Calculated properties

compound  system  method  remark  initial-state chemical shift of the O 1s binding energy from its mean in the defect-free film [eV]  initial-state oxygen 1s core-electron binding energy minus that of the same atom without the defect [eV]
a-In–Ga–Zn–O with cation ratio In:Ga:Zn = 1:2:1  O atom (bonded to 1 In, 1 Ga and 2 Zn; 3.43 Å from the defect) at an O vacancy (charge +2; the missing O was bonded to 1 In, 1 Ga and 1 Zn; nearest metals Zn at 2.4 Å, Ga at 2.8 Å, In at 2.9 Å, Ga at 3.1 Å and Ga at 3.2 Å)  r²SCAN  not checked against measurements; a learned potential made the glass; without the cell's charged background, about 0.2 eV higher per unit of positive charge; with the core hole its sign may differ  0.34  0.21
am-In2O3  O atom (bonded to 5 In; to 4 In without the defect; 3.79 Å from the defect) at an O vacancy holding two H (charge +2; as one H on metal and a hydroxyl; the missing O was bonded to 4 In; nearest metals In at 2.1 Å, In at 2.1 Å, In at 2.4 Å, In at 2.6 Å and In at 3.5 Å)  r²SCAN  not checked against measurements; a learned potential made the glass; without the cell's charged background, about 0.2 eV higher per unit of positive charge; with the core hole its sign may differ  0.39  0.31